| Compound | Space group | System | Functional | Remark | log₁₀ solubility of Cl (Cl/host atomic ratio) at 100 °C | log₁₀ solubility of Cl (Cl/host atomic ratio) at 400 °C | log₁₀ solubility of Cl (Cl/host atomic ratio) at 800 °C |
|---|---|---|---|---|---|---|---|
| cubic copper | Fm-3m, No. 225 | vacancy-trapped chlorine, vacancies in thermal equilibrium, HCl and H2 partial pressures of 1 bar each, neglecting compound formation | PBEsol on rescaled r2SCAN geometries | not checked against measurements | -38.5 | -23.0 | -15.7 |